DFT results

Task: estimate the TASK result for NbMoPt4 intermetallic (space group Pmmm).
Answer: electronic DOS in a window of about ±0.2 eV centered on the Fermi energy 0.541 states/eV per atom

Task: estimate the r2SCAN meta-GGA result for NiSnSb (nickel tin antimonide) (space group R-3m).
Answer: electronic DOS in a window of about ±0.2 eV centered on the Fermi energy 0.481 states/eV per atom

Q: What does DFT (PBEsol) give for the (100) surface of UIrSi3 (space group I4mm) (8.2 Å film)?
A: The electronic DOS in a window of about ±0.2 eV centered on the Fermi energy is 1.502 states/eV per atom, the spin polarization ratio near the Fermi energy is 75.48 % and the largest on-site spin moment is 2.060 μ_B.

Q: What does HISS give for the (111) surface plane of Mg3Ga intermetallic (space group Pm-3m) (12.4 Å thick) (remark: doubtful)?
A: The electronic DOS in a window of about ±0.2 eV centered on the Fermi energy is 0.320 states/eV per atom.